Computed values

r2SCAN predicts that Li on Ga's site next to Ti on Ga's site in β-Ga2O3 [C2/m] (charge -1, on the Ga site with 6 O at 1.94 to 2.07 Å) (remark: such values missed their lab check, which had only other elements) has an initial-state chemical shift of the gallium 2p binding energy for one atom 2.7 Å from the centre of the defect, referenced to the perfect lattice of -0.44 eV, an initial-state chemical shift of the gallium 2p binding energy for one atom 4.0 Å from the centre of the defect, referenced to the perfect lattice of -0.58 eV, an initial-state chemical shift of the gallium 2p binding energy for one atom 4.1 Å from the centre of the defect, referenced to the perfect lattice of -0.58 eV, an initial-state chemical shift of the gallium 2p binding energy for one atom 4.4 Å from the centre of the defect, referenced to the perfect lattice of -0.70 eV and an initial-state chemical shift of the gallium 2p binding energy for one atom 4.7 Å from the centre of the defect, referenced to the perfect lattice of -0.17 eV.